Task: estimate the r²SCAN result for Ir4Y4B7 (#1).
Answer: heat of formation -0.74 eV per atom

Task: estimate the r2SCAN+D4 result for Lu2CI2 (R-3m).
Answer: net spin moment 0.00 Bohr magnetons per atom

Task: estimate the HSE06 with spin-orbit coupling result for In4Se5 (P3m1).
Answer: conduction-band-edge spin splitting calculated with HSE06 154 meV, HSE06+SOC band gap 0.92 eV, VBM spin splitting (HSE06) 27 meV, difference between the minimum direct gap and the fundamental gap (HSE06+SOC) 0.16 eV and valley splitting energy at the top of the valence band with the HSE06 hybrid functional 27 meV

Task: estimate the r²SCAN result for Th2La (#166).
Answer: heat of formation 0.01 eV per atom

Q: What does r2SCAN+rVV10 with independent particles and HSE06's gap, at long wavelengths give for Cs2S2 (#71)?
A: The long-wavelength birefringence in the independent-particle approximation is 0.171 and the static refractive index in the independent-particle approximation is 1.80.

Q: What does r2SCAN+rVV10 give for In7Ta4F24 (P-1) (wavelength: 633, thickness: 10)?
A: The CIELAB a* is -6, the CIELAB b* is 8, the C* is 10, the flat-surface absorptance averaged over the solar spectrum is 62 %, the luminous transmittance in daylight (10 nm film) is 80 % and the hyperbolic bandwidth is 1.35 eV.

Task: estimate the r²SCAN result for IrAsSe (#31).
Answer: theoretical energy band gap 0.63 eV

Q: What does G0W0 with spin-orbit coupling give for RuCa2H6 (#225)?
A: The theoretical energy band gap is 4.16 eV.

Task: estimate the r²SCAN result for Cs2ClF3 (I4mm).
Answer: calculated density 3.66 g/cm^3, signed distance to the hull of all other phases (positive above) 56 meV per atom and cohesive energy Ec 3.02 eV per atom

Q: What does r²SCAN give for InAlN2 (Pna21)?
A: The mean atomic volume is 12.7 Å³/atom.

Task: estimate the r2SCAN+rVV10 result for TiCuSi (Pnma).
Answer: mean atomic volume 13.5 Å³/atom

Q: What does an independent-particle absorption spectrum (r2SCAN, shifted to HSE06's gap) give for NaRbBr6 (#10)?
A: The birefringence at a wavelength of 589 nm is 0.830, the n(589 nm) is 2.16 and the theoretical absorption onset relative to the band gap is 0.15 eV.